When neutral antisite Sb on the Sc sublattice in Sc2CrSbO8 in No. 65 (24-atom supercell, referenced to the pure elements) is calculated with LDA (remark: doubtful: it includes the strain energy of another functional's geometry), the formation energy is 5.70 eV.
When a neutral vacant Ni site (13-fold site) in PtNi3Si2 in No. 99 (24-atom supercell, referenced to the pure elements) is calculated with MS2 (remark: doubtful: it includes the strain energy of another functional's geometry), the formation energy is 1.33 eV.
When a neutral vacant Zn site in Ta2MoZn in No. 123 (32-atom supercell, referenced to the pure elements) is calculated with vdW-DF2 (remark: doubtful: it includes the strain energy of another functional's geometry), the formation energy is 1.14 eV.
When a neutral vacant Ti site (next to 4 C and 2 N) in Hf3Ti2C2N3 in No. 44 (50-atom supercell, referenced to the pure elements) is calculated with SevenNet-0 (machine-learned potential), the formation energy is 4.53 eV.
When a neutral Te-on-Ge antisite (site 2 of 4) in Sn4Ge4SeTe7 in P1 (32-atom cell, from the pure elements) is calculated with WC (remark: doubtful: it includes the strain energy of another functional's geometry), the formation energy is 0.84 eV.
We ran MACE-MPA-0 (machine-learned potential) on neutral antisite Pd on the Fe sublattice (site 1 of 3) in Fe3PdNi4 in No. 51 (32-atom supercell, referenced to the pure elements) and found that its formation energy is 0.31 eV.
When a neutral In vacancy (site 4 of 4) in In4N3P in P3m1 (32-atom cell, from the pure elements) is calculated with PBEsol, the formation energy is 4.53 eV.
We ran r²SCAN+rVV10 on a neutral Al-on-Sc antisite in Sc2Cu3Al in P63/mmc (36-atom cell, from the pure elements) (remark: doubtful: it includes the strain energy of another functional's geometry) and found that its formation energy is 0.30 eV.
When a neutral vacant In site (next to 10 Hf and 2 In) in Hf5In3 in No. 65 (supercell size: 32 atoms, chemical potential limit: Hf-rich) is calculated with N12 (remark: doubtful: it includes the strain energy of another functional's geometry), the formation energy is 2.85 eV.
We ran HSE06 on a neutral vacant I site in Mn2Cl2BrI in No. 8 (24-atom supercell, referenced to the pure elements) (remark: doubtful: it includes the strain energy of another functional's geometry) and found that its formation energy is 2.94 eV.
We ran PET-OMAD-S (machine-learned potential) on neutral interstitial P in Zr4GaPN2 in No. 187 (32-atom supercell, referenced to the pure elements) and found that its formation energy is -1.08 eV.
We ran LDA on neutral antisite Te on the S sublattice (site 1 of 2) in Pb8S4Se3Te in No. 2 (32-atom supercell, referenced to the pure elements) (remark: doubtful: it includes the strain energy of another functional's geometry) and found that its formation energy is 0.54 eV.
When a neutral Sn vacancy (site 3 of 3) in Au4Ga3Sn3 in P3m1 (40-atom cell, from the pure elements) is calculated with vdW-DF2 (remark: doubtful: it includes the strain energy of another functional's geometry), the formation energy is -0.77 eV.
We ran HSE06 on a neutral vacant P site in BaPd4SnP2 in No. 123 (32-atom supercell, referenced to the pure elements) (remark: doubtful: it includes the strain energy of another functional's geometry) and found that its formation energy is 1.37 eV.
When a neutral vacant Ba site (14-fold site) in Ba4SrGaAl5 in No. 187 (33-atom supercell, referenced to the pure elements) is calculated with PET-OMat-S (machine-learned potential), the formation energy is 1.37 eV.
We ran LDA on a neutral vacant Mo site (next to 6 S) in NbMo3S7Se in No. 8 (24-atom supercell, referenced to the pure elements) (remark: doubtful: it includes the strain energy of another functional's geometry) and found that its formation energy is 5.48 eV.